DFT results

r2SCAN+rVV10//rev-vdW-DF2 run on CCHCO* → CHC* + CO* on CH3C/Ir(111) (CH3C precoverage = 4.8 nm⁻²), slab cell with a surface area of 1.03 nm² (remark: the same calculation in rev-vdW-DF2 missed its lab check on clean surfaces' barriers) finished: forward activation barrier from the adsorbed reactant = 0.92 eV, activation energy of the reverse reaction from the separately adsorbed products = 1.09 eV, change in transition-state energy from the clean surface, with both energies relative to the gas = 0.49 eV
rev-vdW-DF2 run on the reaction CO* → C* + O* on Mo/N-terminated β-Mo2N(001) (remark: this method missed its lab check) finished: forward activation barrier from the adsorbed reactant = 1.04 eV, transition-state energy relative to the gas-phase reactant = -0.99 eV
optB88-vdW//rev-vdW-DF2 run on the reaction Al(CH2CHCH2)* → Al* + CH2CHCH2* on Al/Co-terminated CoAl(110) (remark: the same calculation in rev-vdW-DF2 missed its lab check) finished: forward activation barrier from the adsorbed reactant = 0.74 eV
rev-vdW-DF2 run on the reaction CH3CH(CH3)NCCHNC(CH3)CH3* → CH3CH(CH3)NCCH* + CH3C(CH3)N* on Co/Si-terminated CoSi(100) (remark: this method missed its lab check; the barrier may be too low, as DFT didn't follow the whole path) finished: forward activation barrier from the adsorbed reactant = 1.46 eV, transition-state energy relative to the gas-phase reactant = -2.17 eV
RPBE//rev-vdW-DF2 run on elementary step CH3C(C)CH3* + * → CH3C(C)CH2* + H* on Mo(110) finished: forward activation barrier from the adsorbed reactant = 0.57 eV
r2SCAN+rVV10//rev-vdW-DF2 run on the reaction SiH2F* → SiHF* + H* on Si-terminated tetragonal MoSi2(112) (remark: the same calculation in rev-vdW-DF2 missed its lab check; the path may rise further; only an estimate, as no saddle converged) finished: forward activation barrier from the adsorbed reactant = 0.51 eV
r2SCAN+rVV10//rev-vdW-DF2 run on the reaction SiCl2CH3* → SiClCH3* + Cl* on Si-terminated TiSi(210) (axes b < c < a) (remark: the same calculation in rev-vdW-DF2 missed its lab check) finished: forward activation barrier from the adsorbed reactant = 0.17 eV
rev-vdW-DF2 run on reaction Ni(dmap)2* → Ni(CH3N(CH3)CH2C(CH3)O)(dmap)* + H* on Si-terminated NiSi2(111), dmap: 1-dimethylamino-2-propoxide (remark: this method missed its lab check; only an estimate, as no saddle converged) finished: forward activation barrier from the adsorbed reactant = 0.63 eV, transition-state energy relative to the gas-phase reactant = -0.87 eV
optB88-vdW//rev-vdW-DF2 run on reaction CH3N(CH)CHCHN(CH2)CH2(a) → CH3N(C)CHCHN(CH2)CH2(a) + H(a) on δ-Ni2Si(100), Ni termination, b < a < c axis convention (remark: the same calculation in rev-vdW-DF2 missed its lab check) finished: forward activation barrier from the adsorbed reactant = 0.97 eV
r2SCAN+rVV10//rev-vdW-DF2 run on surface step C2H5(ads) → CH3(ads) + CH2(ads) on CsCl-structured RuSi(110) with mixed Ru/Si termination (remark: the same calculation in rev-vdW-DF2 missed its lab check) finished: forward activation barrier from the adsorbed reactant = 1.70 eV
r2SCAN+rVV10//rev-vdW-DF2 run on elementary step P2_ads → 2 P_ads at the Si-terminated NbSi2(10-12) surface (remark: the same calculation in rev-vdW-DF2 missed its lab check; the surface itself rearranges) finished: forward activation barrier from the adsorbed reactant = 0.87 eV
rev-vdW-DF2 run on surface decomposition of Al(C2H5)F2* to Al(C2H5)F* + F* on the Al termination of Al3Ti(110) (remark: this method missed its lab check) finished: forward activation barrier from the adsorbed reactant = 0.58 eV, transition-state energy relative to the gas-phase reactant = -1.34 eV
rev-vdW-DF2 run on loss of one ligand from Al(CH3CH(CH2)CH3)3* to form Al(CH3CH(CH2)CH3)2* and CH3CH(CH2)CH3* on aluminum/scandium-terminated Al3Sc(111) (remark: this method missed its lab check) finished: forward activation barrier from the adsorbed reactant = 0.26 eV, transition-state energy relative to the gas-phase reactant = -1.31 eV
r2SCAN+rVV10//rev-vdW-DF2 run on the reaction CH3C(CH2)NH2* → CH3C(CH)NH2* + H* on Al/Ni-terminated NiAl(110) (remark: the same calculation in rev-vdW-DF2 missed its lab check) finished: forward activation barrier from the adsorbed reactant = 0.46 eV, transition-state energy relative to the gas-phase reactant = -0.54 eV
r2SCAN+rVV10//rev-vdW-DF2 run on elementary step Rh(C2H5)(PF3)2* + * → Rh(C2H4)(PF3)2* + H* on Rh(111) (remark: the same calculation in rev-vdW-DF2 missed its lab check; the slab's lower magnetic state isn't used) finished: forward activation barrier from the adsorbed reactant = 0.58 eV
r2SCAN+rVV10//rev-vdW-DF2 run on reaction MoHCp2* → MoCp2* + H* on Si-terminated Mo3Si(110) (remark: the same calculation in rev-vdW-DF2 missed its lab check) finished: forward activation barrier from the adsorbed reactant = 0.64 eV
r2SCAN+rVV10//rev-vdW-DF2 run on CNC(CH2)NC* dissociation into CH2CNC* and CN* on Ru(0001) (remark: the same calculation in rev-vdW-DF2 missed its lab check) finished: forward activation barrier from the adsorbed reactant = 1.14 eV
r2SCAN+rVV10//rev-vdW-DF2 run on HF dissociation step (HF* → F* + H*) on IrSi(011) with Si termination in the b < a < c setting (remark: the same calculation in rev-vdW-DF2 missed its lab check) finished: forward activation barrier from the adsorbed reactant = 0.10 eV, transition-state energy relative to the gas-phase reactant = -0.29 eV
optB88-vdW//rev-vdW-DF2 run on the reaction AlH(CH2CHCH2)* → Al(CH2CHCH2)* + H* on Al/Ir-terminated IrAl(110) (remark: the same calculation in rev-vdW-DF2 missed its lab check) finished: forward activation barrier from the adsorbed reactant = 0.18 eV
rev-vdW-DF2 run on elementary step CH3CH(CH2)NC(CH3)O* + * → CH3CH(CH)NC(CH3)O* + H* on Co(0001) (remark: this method missed its lab check) finished: forward activation barrier from the adsorbed reactant = 0.47 eV
rev-vdW-DF2 run on elementary step BCl3* + * → BCl2* + Cl* on W(110) (remark: this method missed its lab check) finished: forward activation barrier from the adsorbed reactant = 0.11 eV, transition-state energy relative to the gas-phase reactant = -1.98 eV
r2SCAN+rVV10//rev-vdW-DF2 run on elementary step BH2Cl* + * → BHCl* + H* on Cu(111) (remark: the same calculation in rev-vdW-DF2 missed its lab check) finished: forward activation barrier from the adsorbed reactant = 0.60 eV, transition-state energy relative to the gas-phase reactant = -0.79 eV
optB88-vdW//rev-vdW-DF2 run on reaction Al(N(CH3)2)2(CH3)* → Al(N(CH3)2)(CH3)* + N(CH3)2* on Al-terminated Al3Ta(110) (remark: the same calculation in rev-vdW-DF2 missed its lab check) finished: forward activation barrier from the adsorbed reactant = 0.88 eV, transition-state energy relative to the gas-phase reactant = -2.02 eV
RPBE//rev-vdW-DF2 run on the reaction Ti(NH2)CpCl2* → Ti(NH2)CpCl* + Cl* on N/Ti-terminated TiN(100) finished: forward activation barrier from the adsorbed reactant = 0.12 eV
r2SCAN+rVV10//rev-vdW-DF2 run on surface decomposition of SiI3N(CH3)2* to SiI2N(CH3)2* + I* on the Si termination of TaSi2(10-12) (remark: the same calculation in rev-vdW-DF2 missed its lab check) finished: forward activation barrier from the adsorbed reactant = 0.22 eV, transition-state energy relative to the gas-phase reactant = -0.73 eV
rev-vdW-DF2 run on Rh(CH2CHCH2)2* fragmentation step giving Rh(CH2CHCH2)* + CH2CHCH2* on a RhAl(110) slab with an Al/Rh mixed termination (remark: this method missed its lab check) finished: forward activation barrier from the adsorbed reactant = 0.68 eV
RPBE//rev-vdW-DF2 run on Ta(CH3)2Cl2(ads) → Ta(CH3)2Cl(ads) + Cl(ads) on ε-TaN(10-11) (N termination) (remark: the top lies below the separated reactants or products) finished: forward activation barrier from the adsorbed reactant = -0.09 eV
optB88-vdW//rev-vdW-DF2 run on bond scission in Si3H8* to give SiH3SiH2* and SiH3* on ZrSi2(021) with Si termination (axis convention c < a < b) (remark: the same calculation in rev-vdW-DF2 missed its lab check; a pose with a barely broken bond is lower; the saddle is mainly another motion than the bond's breaking) finished: forward activation barrier from the adsorbed reactant = 0.20 eV
r2SCAN+rVV10//rev-vdW-DF2 run on the reaction (MeCp)* → cyclo[C(CH2)CHCHCHCH]* + H* on Sc/Si-terminated ScSi(010) (axes c < a < b) (remark: the same calculation in rev-vdW-DF2 missed its lab check) finished: forward activation barrier from the adsorbed reactant = 1.04 eV
r2SCAN+rVV10//rev-vdW-DF2 run on B2* → 2 B* on Si-terminated tetragonal WSi2(112) (remark: the same calculation in rev-vdW-DF2 missed its lab check; the surface itself rearranges; the barrier may be too low, as DFT didn't follow the whole path) finished: forward activation barrier from the adsorbed reactant = 1.72 eV